First-principles data

HISS+SOC predicts that the (100) surface of InAl4Sb5 (I-4m2) (6.6 Å film) has a theoretical smallest valence-to-conduction band gap at the same k-point of 1.010 eV.

DFT-LDA gives Nb1 Sn1 Ti2 (P4/mmm, tetragonal) an electronic density of states near the Fermi level (within about 0.4 eV) of 0.905 states/eV per atom.

DFT (PBEsol) gives Y substituting for Ti (15-fold site) in Ti5Sn3 (P63/mcm) (1 in 20) a substitution energy E_sub of -0.4 eV.

DFT (PBEsol) predicts that the (010) surface plane of B1 Cu1 S1 Se1 (Cc, monoclinic) (10.8 Å thick film) has a surface energy γ of 0.4 J/m^2.

DFT-LDA gives the (110) surface of Sr2AuN (P21/m) (8.9 Å film) (remark: doubtful: it includes the strain energy of another functional's geometry) a surface energy γ of 0.9 J/m^2.

DFT (r2SCAN) gives the (100) surface plane of scandium nickel borocarbide (ScNi₂B₂C) (I4/mmm, tetragonal) (6.7 Å thick film) an average nearest-neighbor distance of 1.791 Å, a film thickness measured between the outermost atomic centers of 5.168 Å and a minimum nearest-neighbour distance of 1.447 Å.

PBEsol+DMFT predicts that the (001) surface of YNi4P2 (P42/mnm) (3.6 Å film) has a maximum PM-phase persistent d-shell moment of 0.139 μB, a maximum equal-time d-shell moment of 0.996 μB and a quasiparticle mass renormalization of 1.518.

r2SCAN+SOC gives TaTi3Cu3 (P6mm) an electronic density of states near the Fermi level (within about 0.4 eV) of 1.126 states/eV per atom and an E_mix (ref. Ta₄Cu₃ and Ti₄Cu₃, both P6/mmm) of 11.72 meV/atom.

DFT (PBEsol) predicts that the neutral oxygen interstitial (Oᵢ) in Cu2 Sc3 Zn1 (P3̄m1, trigonal) (36-atom simulation cell, with respect to the elemental phases) has an energy of formation of -4.2 eV.

PET-OMat-S (machine-learned potential) predicts that Bi1 S6 Sc3 (P2₁/m, monoclinic) has a Voigt–Reuss–Hill shear modulus of 33.01 GPa, an E_VRH of 85.39 GPa, a polycrystalline Poisson's ratio ν (Hill average) of 0.293, a vL (polycrystal) of 5.180 km/s, a transverse sound velocity vt of the polycrystalline aggregate of 2.801 km/s and an elastic-constant Debye temperature TD of 336.5 K.

hybrid DFT (HSE06) predicts that a rubidium atom occupying a cesium lattice site (Rb_Cs) in cesium octafluororhenate(VII) (CsReF₈) (P4/nmm, tetragonal) (1 out of 4) has a cell parameter a of 7.901 Å, a cell parameter along the c axis of 5.379 Å, an average nearest-neighbor distance at the 12-coordinate dopant site of 3.208 Å and a ΔV_atom/V_atom of -2.047 %.

DFT (PBEsol) gives the neutral hydrogen interstitial (Hᵢ) in C2 Ga2 Mn1 V3 (P3m1, trigonal) (32-atom simulation cell, with respect to the elemental phases) an energy of formation of 0.3 eV.